Calculated properties

a-HfO2-coated a-SiO2, Si atom (bonded to 4 O at 1.59 to 1.70 Å; 2.7 Å from the defect's centre; 1.6 Å into the amorphous SiO2 from the interface) at an O vacancy with added 2 H (charge +4; 0.3 Å into the amorphous HfO2 from the interface) in a stack by r2SCAN ΔSCF on HSE06 geometries (remark: atoms' shifts narrowly missed their lab check; one small model of the interface; includes a wider rearrangement of the stack; an unsure alignment; the passivant doesn't stay bonded at the defect; the frozen core made Si's shifts 12% too large in test molecules) -> E_B(Si 2p, with defect) − E_B(Si 2p, same atom without defect) 2.27 eV
HfO2/SiO2 on Si(001), Si atom (bonded to 3 Si at 2.31 to 2.33 Å and 1 Sb at 2.54 Å; bonded to the added Sb; 2.1 Å into the Si from the Si/SiO2 interface at the channel's upper face) at a Si dangling bond (backed by two Si and one O) with Sb in place of the Si (charge 0; 0.3 Å into the Si from the Si/SiO2 interface at the channel's upper face) in a stack by HSE06 ΔSCF (remark: atoms' shifts narrowly missed their lab check; one small model of the interface; the frozen core made Si's shifts 12% too large in test molecules) -> E_B(Si 2p, with defect) − E_B(Si 2p, same atom without defect) 0.09 eV
SiO2 on 4H-SiC(11-20), Si atom (bonded to 4 C at 1.86 to 1.97 Å; 3.0 Å from the defect's centre; 3.8 Å into the 4H-SiC from the interface) at a Si vacancy (charge +2; 2.2 Å into the 4H-SiC from the interface) in a stack by r2SCAN ΔSCF on HSE06 geometries (remark: atoms' shifts narrowly missed their lab check; one small model of the interface; includes a wider rearrangement of the stack; atoms move off their sites; the frozen core made Si's shifts 12% too large in test molecules) -> Si 2p XPS peak shift toward higher binding energy relative to the mean line inside defect-free 4H-SiC 0.96 eV